Computed values

We ran SevenNet-l3i5 (machine-learned potential) on magnesium tin nitride in P3m1, No. 156 and found that its elastic constant C44 is 46.13 GPa, its Poisson's ratio (Hill average) is 0.290, its longitudinal speed of sound in a polycrystal is 5.978 km/s, its transverse speed of sound in a polycrystal is 3.253 km/s and its elastic Debye temperature is 443.0 K. We ran DFT (PBE) on KLi6BiO6 in R-3m, No. 166 (+1.5% uniaxial strain along [1-100]) and found that its static dielectric constant is 10.9. We ran DFT (PBE) on CuPt-ordered InAlP2 in R3m (+1.5% uniaxial strain along [11-20]) and found that its volume is 23.7 Å³ per atom. When Ta3SbO10 in Pm, No. 6 (+1.6% uniaxial strain along [100]) is calculated with DFT (PBEsol) (remark: doubtful), the electron effective mass is 1.31 electron masses.